We ran DFT (PBEsol) on the tetragonal WGe$_{2}$(101) surface in I4/mmm, No. 139 (15.3 Å film) and found that its electron work function is 4.86 eV.

When the monoclinic Ag$_{2}$Cu$_{7}$(100) surface in C2/m, No. 12 (5.2 Å film) is calculated with DFT (PBEsol), the electron work function is 4.56 eV.

When the monoclinic Sr$_{2}$Ni$_{2}$As$_{2}$N(010) surface in C2/m, No. 12 (9.9 Å film) is calculated with r2SCAN+rVV10, the electron work function is 3.81 eV.

We ran mBEEF on the orthorhombic MgRuGa(100) surface in Amm2, No. 38 (6.3 Å film) and found that its electron work function is 4.42 eV.